* Ca1 Ir1 P1, (100) film, ≈8-Å-thick layer with the outermost Ca substituted by Sr, indices in the ordered crystal's lattice basis: DFT-HSE06 workfunction 3.3 eV
* Co4 Fe3 in I4/mmm, (101) facet, slab thickness = 8.3 Å: AM05 workfunction 3.8 eV
* Mo1 Nb1 Se2 Te2 in Cm, sheet, layer number N = 1: r2SCAN+rVV10 (remark: doubtful) workfunction 5.1 eV
* zirconium boride, (10-11) film, roughly 13 angstroms thick: vdW-DF3-opt1 workfunction 4.3 eV
* Ga2 Sc2 Zr1 in P4/mbm, (101) facet, slab thickness = 12.3 Å: r2SCAN+SOC workfunction 3.4 eV
* Cu1 Ga3 Ir4 in I4/mmm, (100) facet, slab thickness = 6.4 Å: DFT-PBEsol workfunction 5.1 eV
* Hf1 Ni1 Si2 in P4/nmm, (100) facet, slab thickness = 14.6 Å: DFT (LDA) workfunction 4.6 eV
* Co1 Y3 in Pnma, (001) facet, slab thickness = 9.3 Å: BEEF-vdW workfunction 3.5 eV